3C-SiC (F-43m) with In on 3.7% of the Si sites (1.8×10²¹ cm⁻³), periodic array of neutral dopants, at the undoped r2SCAN lattice, no spin-orbit coupling by HSE06 on r²SCAN geometries (remark: not checked against measurements) → calculated forbidden energy gap of the dopant-free host 2.224 eV
Ga-doped 4H-SiC (P6₃mc, 1.56% of C sites substituted, 7.6×10²⁰ cm⁻³), neutral dopants periodically arranged on hexagonal sites (4 Si neighbors, symmetry 3m), undoped lattice constants from r2SCAN, SOC omitted by HSE06 on r²SCAN geometries (remark: not checked against measurements) → calculated forbidden energy gap of the dopant-free host 3.136 eV
hexagonal MoSe2 (2H, P63/mmc) with 6.25% P occupancy of the Se site (2.0×10²¹ P atoms/cm³), layered bulk, neutral dopants in a periodic supercell, undoped r2SCAN+rVV10 lattice parameters, without SOC by HSE06 on r²SCAN+rVV10 geometries (remark: not checked against measurements) → calculated forbidden energy gap of the dopant-free host 1.388 eV
crystalline germanium (Fd-3m) doped to 1.4×10²¹ cm⁻³ with substitutional lead (3.12 atomic percent), periodic neutral impurities, r2SCAN lattice of the undoped host, spin-orbit coupling neglected, conduction band minimum taken at the L point by HSE06 on r²SCAN geometries (remark: not checked against measurements; the band edge that is followed isn't the host's outermost in this method) → calculated forbidden energy gap of the dopant-free host 0.733 eV